Computed values

At the r2SCAN+rVV10 level, α-In₂Se₃-type monolayer AlInSe₃ (Se-Al-Se-In-Se, bottom to top) (polar form with its fourfold metal at the bottom, uniform polarization reversal at fixed lattice, starting from fourfold metal below and sixfold above, s = path length over all atoms) (remark: not checked against measurements) shows an electrostatic potential step at s = 4.73 Å (vacuum above minus below) of 1.55 V.